First-principles data

When VIrSn (space group F-43m, no. 216) is calculated with LDA (remark: doubtful: the gap is so narrow that the bands may be inverted), the hole mass (harmonic mean over directions) is 0.400 m_e. When In2GaP2As (space group I-4m2) (+1.5% biaxial strain in the (001) plane) is calculated with r2SCAN, the volume is 25 Å³/atom.